Eu1 Mn4 P12 [Im3̄]
functional: PBE+U
magnetization M: 0.07 μ_B/atom

Ag1 Au1 Pd1 Sn1 [R3̄m], P = 5 GPa
functional: PET-OMAD-S (machine-learned potential)
mean atomic volume: 16.7 Å³/atom

ordered PbZr₀.₅Ti₀.₅O₃ [P4mm], -3% [001] uniaxial strain, lateral dimensions fixed
functional: DFT-PBE
E(ε) − E(0): 3.392 meV atom⁻¹
longitudinal stress in uniaxial tension (+) or compression (−): -2.407 GPa

GaBP2 [R3m]
functional: PET-OMat-S+D3(BJ) (machine-learned potential)
remark: without LO-TO splitting
top zone-centre optical mode: 724 cm⁻¹